{"formula": "cubic titanium(IV) carbide", "case": "-1.5% strain applied along the [001] axis", "xc": "GFN1-xTB (tight binding)", "remark": "without LO-TO splitting", "ω_max(Γ) [cm⁻¹]": 430}
{"formula": "cubic antiperovskite Ca3GeO", "sg": "Pm-3m", "case": "at 8 GPa", "xc": "SOGGA11", "remark": "without LO-TO splitting", "ω_max(Γ) [cm⁻¹]": 384}
{"formula": "ScCoFeGe2", "sg": "I-4m2", "case": "-2.25% biaxial strain in the (001) plane, other dimensions held", "xc": "PBEsol", "remark": "without LO-TO splitting", "ω_max(Γ) [cm⁻¹]": 366}
{"formula": "AsBi2Sb5Ti4", "sg": "Amm2", "case": "under biaxial strain of -2.4% in the (010) plane", "xc": "r²SCAN", "remark": "without LO-TO splitting", "ω_max(Γ) [cm⁻¹]": 293}
{"formula": "CsRbS", "sg": "R-3m", "xc": "PET-OMAD-S (machine-learned potential)", "remark": "without LO-TO splitting", "ω_max(Γ) [cm⁻¹]": 163}
{"formula": "AuBa2CoN", "sg": "P4/mmm", "case": "1.5 GPa", "xc": "PBEsol", "remark": "without LO-TO splitting", "ω_max(Γ) [cm⁻¹]": 828}
{"formula": "CMoN5Nb5", "sg": "P3m1", "xc": "PET-OMat-S (machine-learned potential)", "remark": "without LO-TO splitting", "ω_max(Γ) [cm⁻¹]": 676}
{"formula": "Cl6GeK2Zn", "sg": "R3", "case": "+3% equibiaxial strain in (10-10), other strain components zero", "xc": "PET-OMAD-S (machine-learned potential)", "remark": "without LO-TO splitting", "ω_max(Γ) [cm⁻¹]": 343}
{"formula": "BeZn3Se3Te", "sg": "R3m", "xc": "PBEsol", "remark": "without LO-TO splitting", "ω_max(Γ) [cm⁻¹]": 481}
{"formula": "Co2C (dicobalt carbide)", "sg": "Pnnm", "case": "+1.2% strain applied along the [100] axis", "xc": "MACE-MPA-0 (machine-learned potential)", "remark": "without LO-TO splitting", "ω_max(Γ) [cm⁻¹]": 500}
{"formula": "AsBaBrMg", "sg": "P4/nmm", "xc": "HSE06", "remark": "without LO-TO splitting", "ω_max(Γ) [cm⁻¹]": 270}
{"formula": "TaO (tantalum(II) oxide)", "sg": "R-3m", "case": "4 GPa", "xc": "HSE06", "remark": "without LO-TO splitting", "ω_max(Γ) [cm⁻¹]": 388}
{"formula": "W2NbC2Si", "sg": "Amm2", "xc": "MACE-MPA-0 (machine-learned potential)", "remark": "without LO-TO splitting", "ω_max(Γ) [cm⁻¹]": 521}
{"formula": "LuTi2Ga4", "sg": "I4/mmm", "case": "+3.6% uniaxial strain along [001]", "xc": "PET-OMAD-S (machine-learned potential)", "remark": "without LO-TO splitting", "ω_max(Γ) [cm⁻¹]": 281}
{"formula": "BaLu2Se4", "sg": "Fd-3m", "xc": "MACE-MPA-0 (machine-learned potential)", "remark": "without LO-TO splitting", "ω_max(Γ) [cm⁻¹]": 185}
{"formula": "CsOsF6 (caesium hexafluoroosmate(V))", "sg": "R-3", "case": "-3% strain applied along the [1-100] axis", "xc": "r²SCAN", "remark": "without LO-TO splitting", "ω_max(Γ) [cm⁻¹]": 676}